Calculated properties

InGaSe3 in P21/m, monoclinic; LDA; enthalpy of formation: -0.45 eV atom⁻¹
YNi2Al3 in P6/mmm; RPA@r2SCAN; enthalpy of formation: -0.64 eV atom⁻¹